Ba$_{2}$SiSe$_{3}$S$_{2}$ [Cm]
functional: r2SCAN meta-GGA
orientationally averaged effective hole mass (harmonic average): 0.736 m_0
energy of mixing ΔE$_{mix}$ (reference states: Ba$_{2}$SiSe$_{5}$ and Ba$_{2}$SiS$_{5}$, both in space group Cm): 17.52 meV atom⁻¹

Sc$_{5}$Te$_{8}$ [C2/m], neutral Sc vacancy (site 1 of 3), cell size N$_{atoms}$ = 26
functional: WC
density of states within about 0.4 eV of the Fermi energy: 0.551 states/eV per atom